DFT results

Calculations on an extra Ru atom in borosilicate glass with four B to 15 Si (charge -1, Fermi level at mid-gap, mean over cells' lowest sites) with PBEsol on r2SCAN geometries (remark: not checked against measurements; the glass is a bond-switching model) yield a solution energy referenced to bulk Ru of 6.51 eV and a solution energy relative to an isolated Ru atom of -1.26 eV.

With r2SCAN+rVV10, we obtain for non-polar orthorhombic (Pbcn) Hf0.5Zr0.5O2 with Sc on 6.25% of the cation sites, compensating vacancies on 1.56% of the O sites and uncompensated vacancies on 1.56% of the O sites (relaxed lattice parameters and positions (zero stress), one Hf15Zr15Sc2O62 SQS, no configurational averaging) (remark: an electronic state is unsure) a CN_eff(O) of 2.9 and an average bond length of O of 2.084 Å.

With optB88-vdW//r2SCAN+rVV10, we obtain for the reaction Ru(PhEt)(Et-chd) → Ru(PhEt)* + Et-chd* (Ru(PhEt)(Et-chd) = (1-ethyl-1,4-cyclohexadiene)(ethylbenzene)ruthenium) at a full inhibitor layer of acetic acid (bound by AcOH → C2H3O2* + ½ H2; 5.6 per nm²), less one molecule per cell, on bare TiN(100) surface (1.78 nm² supercell) (remark: not checked against measurements; a spectator ligand has slipped on or left its metal; from a constrained structure, not a true saddle) an E_TS − E(separated reactants) of 1.80 eV, a ΔE‡ (from the adsorbed state) of 3.13 eV and a change in transition-state energy on inhibition, inhibited minus uninhibited, most favourable site on each surface of 1.82 eV.

With r2SCAN-D4//ωB97X-D3(BJ), we obtain for the gas-phase dissociative ionization e⁻ + SiF(NH2)3 → Si(NH2)3 + F⁺ + 2 e⁻ (remark: not checked against measurements) a thermochemical threshold at 0 K of 24.39 eV.

Calculations on iron in an interstitial position in tungstenite (tungsten disulfide) (P6_3/mmc, #194) with HSE06 (remark: a lower state may be missing; a charge may not be stable; this method missed its lab check) yield a maximum stable charge state, q_max of 2 e.

With RPBE//r2SCAN+rVV10, we obtain for the reaction H* + H* → H2(g) (recombinative desorption) at neighbouring atoms of two dimers in one row (Ge-H and Ge-H) on H-covered Ge(001)-2×1 with one P atom in place of the first atom's dimer partner (no H on P, 2.56 nm² surface cell) (remark: r2SCAN+rVV10 missed its lab check on barriers) a forward reaction barrier, E_a,fwd of 1.39 eV and an E_a,rev (from adsorbed products) of 0.43 eV.

With RPBE on rescaled r2SCAN geometries, we obtain for a free-standing 0.21 nm thick (111) film of copper (Fm-3m, #225) (conduction along [1-21] at 300 K, thickness of 1 atomic plane) (remark: not checked against measurements) a ballistic electrical conductance per unit transverse length of 3.18 G₀/nm, a ballistic conductance per unit cross-sectional area of 1.16 ×10¹⁵ S/m², a ballistic conductance per area normalized to the bulk value of 1.08 and an electrical conductivity normalized to the bulk value for the same constant relaxation time of 1.28.

With RPBE//rev-vdW-DF2, we obtain for the reaction W((CH3)3CN)2* + O* → W(CH3C(CH2)(CH3)N)((CH3)3CN)* + OH* on W(110) a transition-state energy relative to the separately adsorbed reactants of 2.27 eV.

Calculations on the aqueous cleavage of the Si-C bond of Si(OH)3-C≡CH (a cluster model of a low-k film, as made or after a plasma) by F⁻ (3 added explicit waters, c(etchant) = 1 mol/L, along the associative path) with ωB97M-V/SMD//B3LYP-D4 (remark: this method missed its lab check) yield an E_el(reactant complex) − E_el(separated reactants) of -64.7 kJ/mol, an electronic energy change from the separated reactants to the first transition state (forming the Si-F bond) of -49.8 kJ/mol, an electronic energy of INT1 (adduct) relative to the isolated reactants of -67.0 kJ/mol, an E_el(TS2, Si–C cleavage) − E_el(separated reactants) of -25.9 kJ/mol, an E_el(INT2, bond cleaved, new group on the center) − E_el(separated reactants) of -41.1 kJ/mol and an electronic energy of TS3 (2 H transfers) relative to the separated reactants of -27.3 kJ/mol.

Calculations on a Cl atom (bonded to Al; one of 2 alike) of intact adsorbed AlCl3 on amorphous Al2O3 with 7.2 F atoms/nm² (coverage 0.90 × 10¹⁴ cm⁻²) with PBEsol ΔSCF on r2SCAN+rVV10 geometries (remark: not checked against measurements; one small patch, and a learned potential made the glass; the surface is metastable, as it has a lower form; a bond of the surface opens) yield a Cl 2p3/2 binding energy minus that of Cl bonded to Al in gaseous AlCl3 of -1.30 eV.

Calculations on C at the asymmetric 33.6° grain boundary (-2 -13 5)/(-3 -3 2) (Σ33) in bcc Mo (lowest-lying configuration found, 1.43 solute atoms nm⁻²) with r2SCAN (remark: not checked against measurements) yield a mean segregation energy per solute atom from the most favorable site in bulk Mo, negative if bound of -2.39 eV.

Calculations on P42/nmc tetragonal ZrO2 containing 37.5% tin on the metal sites (relaxed lattice parameters and positions (zero stress), one Zr20Sn12O64 SQS, no configurational averaging) with r2SCAN+rVV10 yield a mean net Bader charge of Sn of 2.59 e, a mean net Bader charge of Zr of 2.70 e and a mean net Bader charge of O of -1.33 e.